Crystal	Symmetry	System	Functional	Result
PtIr₃Zr₂Si₄	P4̄m2	-	DFT (r2SCAN)	lattice parameter along the a axis 3.966 Å; c-axis length 10.03 Å
Zn₈Hg₂S₂Te₅Se₃	C2	-	mBJ	reciprocal of the direction-averaged inverse hole effective mass 0.394 m_e; median photon energy of the optical transitions 5.472 eV
theta-TaN	-	-	SG4	DOS near EF (about ±0.4 eV) 0.060 states/eV per atom
Zn₄Pt₂La₃	C2/m	Cu on the Pt site, substituted fraction x = 1/6	MACE-MPA-0 (machine-learned potential)	ΔE_sub 1.80 eV
Ti₄O₅	I4/m	-	DFT (PBEsol)	DOS near EF (about ±0.2 eV) 0.429 states/eV per atom
Mg3Au2Ag2	R-3m	(0001) surface, 6.7 Å film	DFT (PBEsol)	surface energy 1.06 J/m²
Ir₂DySi₂(100) surface	I4/mmm	slab thickness = 8.1 Å	DFT (PBEsol)	spin polarization P close to the Fermi level -73.24 %; highest spin moment of any atom 4.710 Bohr magnetons
MnAuAg	I4mm	(100) surface, 5.0 Å film	hybrid DFT (HSE06)	computed band gap Eg 0.00 eV